DFT results

CoSi2 [Fm-3m], iron substituting for cobalt (Fe(Co)), rich limits set by the pure elements or spontaneous vacancies, ignoring other compounds
functional: PBEsol on r2SCAN geometries
remark: not checked against measurements
solution energy (Co-rich, Fe from bulk Fe): 0.62 eV
solution energy (Si-rich, Fe from bulk Fe): -1.11 eV

Pt [Fm-3m], one bromine atom captured by a single vacancy, Br next to 12 Pt, including the vacancy's formation, Br taken from Br2 gas
functional: RPBE on rescaled r2SCAN geometries
remark: not checked against measurements; run without spin, though r2SCAN would give the crystal moments
solution energy (without zero-point energy): 2.94 eV
solution energy (with zero-point energy from r2SCAN): 2.95 eV

NiSi2 [Fm-3m], ruthenium substituting for silicon (Ru(Si))
functional: r²SCAN
remark: not checked against measurements
solution energy (against bulk Ru and bulk Si): -0.34 eV

excess Sn atom in non-crystalline In2O3, charge +4, Fermi level at mid-gap, mean over cells' lowest sites
functional: r²SCAN
remark: not checked against measurements; a learned potential made the glass
solution energy (against bulk Sn): -4.22 eV
solution energy (against a free Sn atom): -7.35 eV

excess Ni atom in non-crystalline SrTiO3, charge +3, Fermi level at mid-gap, mean over cells' lowest sites
functional: PBEsol on r2SCAN geometries
remark: not checked against measurements; a learned potential made the glass
solution energy (against bulk Ni): 1.99 eV
solution energy (against a free Ni atom): -3.47 eV

interstitial W atom in normal-density a-SiO2 generated by bond switching, charge +1, Fermi level at mid-gap, mean over cells' lowest sites
functional: r²SCAN
remark: not checked against measurements; the glass is a bond-switching model
solution energy (against bulk W): 5.82 eV
solution energy (against a free W atom): -2.10 eV

excess Rh atom in non-crystalline Zn2SiO4, charge +1, Fermi level at mid-gap, mean over cells' lowest sites
functional: PBEsol on r2SCAN geometries
remark: not checked against measurements; a learned potential made the glass
solution energy (against bulk Rh): 1.69 eV
solution energy (against a free Rh atom): -4.99 eV

excess Ag atom in non-crystalline HfSiO4, charge -1, Fermi level at mid-gap, mean over cells' lowest sites
functional: HSE06 on r2SCAN geometries
remark: not checked against measurements; a learned potential made the glass
solution energy (against a free Ag atom): 0.90 eV